First-principles data

- hexagonal Co9 Cu1 Si6 Zr3 (P6/mmm, no. 191), spin polarization neglected: r2SCAN meta-GGA calculated band gap 0.00 eV
- cubic Gd1 Hf1 N2 (Fd-3m, no. 227): DFT (PBE) calculated band gap 0.00 eV
- monoclinic As1 F6 N1 S2 (C2/m, no. 12): HSE06 hybrid DFT calculated band gap 2.90 eV
- clinopyroxene ZnSiO3: HSE06 hybrid DFT calculated band gap 5.55 eV
- tetragonal Na1 Rb1 S1 (P4/nmm, no. 129): HSE06 hybrid DFT calculated band gap 3.37 eV
- Ba2TiReO6 (R-3m): r2SCAN meta-GGA calculated band gap 0.00 eV
- orthorhombic Bi1 Rh1 Sc1 (Pnma, no. 62): r2SCAN meta-GGA calculated band gap 0.00 eV
- NbVO5 (P4/nmm): HSE06 hybrid DFT calculated band gap 3.08 eV